- Co3PdSi4 (R3): r2SCAN+rVV10 density of states within about 0.4 eV of the Fermi level 0.352 states/eV per atom
- Ti3Cu2Al (Pmmn): DFT (PBE) density of states within about 0.4 eV of the Fermi level 0.610 states/eV per atom
- PtNi3Si4 (Pm), Au_Ni defect (site 2 of 3), 8.33% Au: DFT (PBEsol) density of states within about 0.4 eV of the Fermi level 0.293 states/eV per atom
- PtZn2 (Fm-3m), Au_Pt defect, 1 in 8: DFT (PBEsol) density of states within about 0.4 eV of the Fermi level 0.327 states/eV per atom
- cubic ReO3 (Pm-3m), Cl substituting for O, 1 in 24: r2SCAN meta-GGA (remark: doubtful) density of states within about 0.4 eV of the Fermi level 0.281 states/eV per atom
- Si5C3 (P1), neutral V_Si defect (next to 4 C), 32-atom cell: DFT (PBEsol) (remark: doubtful: it relaxed to a cell whose proportions differ from the given one's by over 8%) density of states within about 0.4 eV of the Fermi level 0.107 states/eV per atom
- NbSnS2Se2 (P3m1), N_S defect (next to 3 Nb), 1 in 8: PBE+D3(BJ) density of states within about 0.4 eV of the Fermi level 0.327 states/eV per atom
- C11b tungsten disilicide, Ta_W defect, 1 in 9: DFT (PBEsol) density of states within about 0.4 eV of the Fermi level 0.172 states/eV per atom
- Ti2SiGe (Pmmm): AM05 density of states within about 0.4 eV of the Fermi level 0.635 states/eV per atom
- NbW2S6, Bi_S defect (next to 1 Nb and 2 W) in a sheet, 1 in 30: r2SCAN meta-GGA density of states within about 0.4 eV of the Fermi level 0.301 states/eV per atom
- WMoPt3Al7 (P312), Ga substituting for Pt (site 2 of 3), 16.7% Ga: r2SCAN meta-GGA density of states within about 0.4 eV of the Fermi level 0.439 states/eV per atom
- NaCuAs (P6_3/mmc), Zr_Na defect, 1 in 8: revPBE (remark: doubtful) density of states within about 0.4 eV of the Fermi level 0.422 states/eV per atom
- D023 HfAl3 (I4/mmm): DFT (PBE) (remark: doubtful: it relaxed to a cell whose proportions differ from the given one's by over 8%) density of states within about 0.4 eV of the Fermi level 0.265 states/eV per atom
- PdNiGe2 (Pmn2_1), neutral V_Ni defect, 32-atom cell: r2SCAN meta-GGA density of states within about 0.4 eV of the Fermi level 0.295 states/eV per atom
- ReWS2Se2 (Pm): rev-vdW-DF2 density of states within about 0.4 eV of the Fermi level 0.380 states/eV per atom
- PtCuAl3 (P-3m1): LAK density of states within about 0.4 eV of the Fermi level 0.171 states/eV per atom
- orthorhombic NiGe (Pnma), (010) surface, 5.2 Å film: DFT (PBEsol) density of states within about 0.4 eV of the Fermi level 0.542 states/eV per atom
- Co2NiSi6 (P-3m1), Zn_Si defect (next to 4 Co), 1 in 24: optB88-vdW density of states within about 0.4 eV of the Fermi level 0.294 states/eV per atom
- Sn2GeSi2 (Imm2), As substituting for Si (site 3 of 4), 12.5% As: r2SCAN+SOC density of states within about 0.4 eV of the Fermi level 0.145 states/eV per atom
- CuAl7 (C2/m), neutral Cu vacancy, 32-atom cell: optB88-vdW density of states within about 0.4 eV of the Fermi level 0.367 states/eV per atom
- TiSnS2Se2 (P3m1): optB88-vdW density of states within about 0.4 eV of the Fermi level 0.161 states/eV per atom
- L12 LaTl3 (Pm-3m), Hg substituting for Tl, 1 in 24: r2SCAN meta-GGA (remark: doubtful) density of states within about 0.4 eV of the Fermi level 0.426 states/eV per atom
- Fe9Co7 (Pm-3m): DFT (PBE) density of states within about 0.4 eV of the Fermi level 0.599 states/eV per atom, spin polarisation near the Fermi level -42.78 %, largest spin moment on one atom 2.795 μB
- WMnCo2P2 (Pmn21): DFT (PBEsol) density of states within about 0.4 eV of the Fermi level 0.754 states/eV per atom, spin polarisation near the Fermi level 1.14 %, largest spin moment on one atom 2.539 μB
- Ga2NAs (P3m1): DFT (PBE) density of states within about 0.4 eV of the Fermi level 0.144 states/eV per atom
- WRuIr2O8 (Cmmm), neutral O_i defect, 24-atom cell: revTPSS density of states within about 0.4 eV of the Fermi level 0.390 states/eV per atom
- TaMoN2 (P3m1), neutral Mo vacancy (site 1 of 2), 32-atom cell: DFT (PBE) density of states within about 0.4 eV of the Fermi level 0.346 states/eV per atom
- TaMoSe4 (P-6m2), neutral V_Mo defect, 24-atom cell: PBE+D3(BJ) density of states within about 0.4 eV of the Fermi level 0.703 states/eV per atom
- Ag6InSn (P4/mmm), neutral Ag vacancy (site 1 of 2), 32-atom cell: r2SCAN meta-GGA density of states within about 0.4 eV of the Fermi level 0.327 states/eV per atom
- Ni2AuSn (Fm-3m), neutral Ni_Sn defect, 32-atom cell: DFT (PBEsol) density of states within about 0.4 eV of the Fermi level 0.646 states/eV per atom
- Ba10InAl10Bi (Pmm2), Y_Ba defect (next to 6 Al, 7 Ba, 2 Bi and 1 In), 5% Y: DFT (PBE) density of states within about 0.4 eV of the Fermi level 0.510 states/eV per atom
- Ti2AlC MAX phase (P6_3/mmc): DFT (PBEsol) density of states within about 0.4 eV of the Fermi level 0.391 states/eV per atom